- cubic FeGa₄ (Im3̄m): DFT-r2SCAN volume 17.0 Å^3/atom
- monoclinic Cu(BF₄)F (C2/c): DFT-r2SCAN stiffness coefficient c44 6.6 GPa, stiffness coefficient c55 25.7 GPa, stiffness coefficient c66 8.8 GPa, stiffness coefficient c15 0.5 GPa, stiffness coefficient c25 8.1 GPa, stiffness coefficient c35 -20.4 GPa
- rhombohedral Y₈BSe₃S₄ (R3̄m): DFT-r2SCAN average net Bader charge per Y atom 1.74 e, average net Bader charge per B atom -2.54 e, average net Bader charge per Se atom -1.56 e, average net Bader charge per S atom -1.66 e
- monoclinic AgSbAsO₆ (C2/c): DFT-r2SCAN stiffness coefficient c46 -4.4 GPa
- Ti4Nb4Rh (I4/mmm): DFT-r2SCAN number of 3d electrons per titanium atom in filled states 2.8, Ti 3d-band center vs. EF (occupied states) -1.37 eV, number of 4d electrons per niobium atom in filled states 4.4, Nb 4d-band center vs. EF (occupied states) -1.65 eV, number of 4d electrons per rhodium atom in filled states 8.3, Rh 4d-band center vs. EF (occupied states) -3.14 eV
- monoclinic Ra₃NCl₃ (C2/m): r2SCAN+rVV10 ΔEf -2.04 eV per atom
- cubic MgAg₄Bi (F4̄3m): DFT-r2SCAN stiffness coefficient c11 101 GPa, stiffness coefficient c12 66.8 GPa, stiffness coefficient c44 25.5 GPa
- orthorhombic Y₄ZnTe₃ (Cmmm): r2SCAN+rVV10 (remark: metallic, and in good metals electrons carry most of the heat) charge-carrier thermal conductivity LσT at 300 K calculated with r²SCAN 18 W/(m K), bulk/shear modulus ratio 1.84, longitudinal sound velocity vL 4.25 km s⁻¹, shear wave velocity 2.39 km s⁻¹, average sound velocity 2.66 km s⁻¹, Debye temp. 260 K, minimum lattice thermal conductivity 0.54 W/(m K)
- hexagonal Sc₂Zn₃In₃ (P6̄m2): DFT-r2SCAN width of the hyperbolic frequency range 0.00 eV, average interband dielectric loss factor ε″ over the 800–2500 nm band 38
- monoclinic Ac₂MnSnO₆ (C2/m): r2SCAN+U abs(m_spin) on Mn (SOC) 4.20 Bohr magnetons
- orthorhombic SrCa₆Mg₅ (Cmmm): DFT-r2SCAN average net Bader charge per Sr atom 0.86 e, average net Bader charge per Ca atom 1.16 e, average net Bader charge per Mg atom -1.56 e
- orthorhombic Sc₅Co₅Ga (Cmcm): DFT-r2SCAN volume 16.5 Å^3/atom
- monoclinic Ca₃MgSi₂O₈ (C2/c): r2SCAN with spin–orbit coupling spin splitting ΔEVB 0.00 meV, k-linear spin-splitting coefficient of the valence band 0.00 eV Å, spin splitting of the conduction band 0.00 meV, conduction-band spin-splitting coefficient α 0.00 eV Å
- orthorhombic Y₂BiRuO₈ (Cmmm), Mössbauer signal from 99Ru nuclei: DFT-r2SCAN Ru isomer shift relative to Ru metal 0.14 mm/s, e²qQ for Ru -1.23 mm/s, EFG Vzz (Ru) -15.8 ×10²¹ V/m², ruthenium electric field gradient (EFG) asymmetry parameter 0.36
- hexagonal Hf₆CoAl₂ (P6̄2m): DFT-r2SCAN real dielectric function ε1(633 nm) 5.0, imaginary part of the dielectric constant at a wavelength of 633 nm 18
- cubic MnRh₅S₈ (F4̄3m): DFT-HSE06 calculated band gap Eg 0.95 eV
- TbFe(CN)6·4H2O (Cmcm): r2SCAN+rVV10 volume 11.9 Å^3/atom
- monoclinic CaY₃Ir (P2₁/m): DFT-r2SCAN minimum Y–Ir interatomic distance 2.85 Å, minimum Ca–Y interatomic distance 3.63 Å
- tetragonal Ba₃Pa₂As₂O₅ (I4/mmm): DFT-r2SCAN minimum Pa–O interatomic distance 2.19 Å, minimum Pa–As interatomic distance 2.78 Å, minimum Ba–O interatomic distance 2.94 Å, minimum Ba–As interatomic distance 3.17 Å
- tetragonal VNi₄Pt₃ (I4/mmm): DFT-r2SCAN density of electronic states at εF 0.78 per eV per atom
- orthorhombic Rb₂S₂ (Immm): r2SCAN+rVV10 stiffness coefficient c44 11.7 GPa, stiffness coefficient c55 2.6 GPa, stiffness coefficient c66 3.0 GPa
- trigonal CsTlSeO₃ (P3̄m1): DFT-r2SCAN number of 5p electrons per cesium atom in filled states 5.9, band center ε_5p − E_VBM of occupied Cs states -7.35 eV, number of 6s electrons per thallium atom in filled states 1.9, band center ε_6s − E_VBM of occupied Tl states -3.36 eV, number of 6p electrons per thallium atom in filled states 0.6, band center ε_6p − E_VBM of occupied Tl states -3.79 eV
- cubic Hf₃V₃N (Fd3̄m): DFT-r2SCAN EFG Vzz (Hf) -14.4 ×10²¹ V/m², hafnium electric field gradient (EFG) asymmetry parameter 0.30, absolute value of eQV_zz/h at the hafnium nucleus 1172 MHz, frequency of the uppermost Hf NQR line 249 MHz, EFG Vzz (N) 0.36 ×10²¹ V/m², nitrogen electric field gradient (EFG) asymmetry parameter 0.51
- Sc5Ru4Pd (P4/mmm): DFT-r2SCAN volume 16.6 Å^3/atom